Q: What does DFT (PBEsol) give for a single Cu adatom on Cu(111) with In in a quarter of its top layer (remark: the same calculation in r2SCAN+rVV10 missed its lab check on metal adatoms; the added element's arrangement is assumed)?
A: The E$_{ads}$ (vs. isolated atom, negative = bound) is -3.287 eV.